DFT results

crystal & space group & functional & mean atomic volume [Å^3/atom] \\
\hline
Pd4Si & Cmmm & hybrid DFT (HSE06) & 15.1 \\